Calculated properties

## lead cadmium sulfide (PbCd₃S₄) (space group Cm, no. 8), (010)-oriented surface, thickness t = 6.3 Å
GGA-PBEsol results
electron affinity: 3.6 eV

## copper niobium oxide (CuNb₂O₆) (space group P1̄, no. 2), (100)-oriented surface, thickness t = 3.6 Å
r²SCAN results
remark: not the ground state
largest spin moment on one atom: 0.674 μB

## AgInSbS₄ (space group Imma, no. 74), Br substitutional on S (BrS) (next to 1 Ag, 1 In and 2 Sb), substitution level 1/16
r²SCAN results
density of states within about 0.4 eV of the Fermi level: 0.287 states/eV per atom

## LaInOSe₂ (space group Aem2, no. 39)
r²SCAN results
volume: 23 Å³ per atom

## YCoC (space group P42/mmc), B substituting for C, 1 in 8
r²SCAN results
lattice constant a: 3.652 Å
lattice constant c: 6.937 Å
mean distance from the doped site to its 2 nearest neighbours: 1.858 Å
change in volume per atom: 1.339 %

## strontium tin oxide (Sr₉Sn₃O₂) (space group P3̄m1, no. 164), Sb substitutional on Sn (SbSn) (site 2 of 2), substitution level 1/6
r²SCAN results
substitution energy: -0.4 eV

## vanadium tungsten molybdenum telluride (V₂WMoTe₈) (space group P3m1, no. 156), neutral vacant Mo site (Va_Mo), 48-atom supercell, referenced to the pure elements
rVV10 results
remark: doubtful: the cell isn't fully relaxed
defect formation energy: 2.6 eV

## KCdAs (space group P4/nmm), (100) surface, 11.3 Å film
HSE results
surface energy: 0.4 J/m²

## zirconium niobium molybdenum nitride (ZrNb₂MoN₄) (space group P3m1, no. 156), neutral N self-interstitial (Nᵢ), 32-atom supercell, referenced to the pure elements
r²SCAN+SOC results
remark: doubtful: it includes the strain energy of another functional's geometry
defect formation energy: 3.4 eV

## zirconium titanium tantalum germanide (ZrTi₃Ta₄Ge₄) (space group Amm2, no. 38)
PET-OMat-S (machine-learned potential) results
energy of formation: -0.5 eV per atom

## LuTlS2 (space group R-3m)
CHGNet 0.3.0 (machine-learned potential) results
volume: 26 Å³ per atom

## tantalum selenide (TaSe₃) (space group P2₁/m, no. 11), ultrathin sheet, 2L
r²SCAN+D3(BJ) results
mean distance to the nearest neighbour: 2.626 Å
height between the outermost atoms: 15.12 Å
mean spacing of the layers: 8.185 Å

## Co₂NiAgAl₄ intermetallic (space group Cmmm, no. 65), neutral Al antisite on the Ni site (AlNi), 32-atom supercell, referenced to the pure elements
r²SCAN results
defect formation energy: 1.9 eV

## UMoC2 (space group Pnma), (100) surface, 11.2 Å film
SCAN+rVV10 results
remark: doubtful: it includes the strain energy of another functional's geometry
surface energy: 3.8 J/m²

## Ba3Zr2O6 (space group I4/mmm), neutral Ba vacancy (8-fold site), 33-atom cell
r²SCAN results
remark: doubtful: the average over energy may be far from the value at the Fermi level itself, and can even change the other way
density of states within about 0.4 eV of the Fermi level: 0.153 states/eV per atom

## scandium rhodium gallium silicide (Sc₃RhGa₃Si₂) (space group P31m, no. 157), La substitutional on Sc (LaSc), substitution level 1/9
HSE results
density of states within about 0.4 eV of the Fermi level: 0.242 states/eV per atom